niobium in Im-3m, #229, C_i defect
functional: PBEsol + defect scattering theory
residual resistivity per atomic percent in the dilute limit: 5.06 μΩ cm per at.%

vanadium disilicide in P6_222, #180, Vac_V defect
functional: LAK + defect scattering theory
remark: not checked against measurements; only the initial slope, as a whole at.% may add far less
direction-averaged residual resistivity per atomic percent in the dilute limit: 74.6 μΩ cm per at.%

ruthenium aluminide in Pm-3m, #221, O_i defect
functional: RPBE + defect scattering theory
remark: not checked against measurements
residual resistivity per atomic percent in the dilute limit: 4.64 μΩ cm per at.%

TiSi2 in Fddd, Fe on Si's site, with a the shortest axis and c the longest
functional: RPBE + defect scattering theory
remark: not checked against measurements
direction-averaged residual resistivity per atomic percent in the dilute limit: 25.1 μΩ cm per at.%